We ran r2SCAN+rVV10 on wurtzite GaN co-doped with Li (8.33% of cation sites) and Hf (16.7% of cation sites) (stress-free, one quasi-random Ga36Hf8Li4N48 cell) and found that its unit-cell volume per cation site is 23.79 Å³, its c/a is 1.590 and its ū (cell-averaged internal parameter) is 0.3821.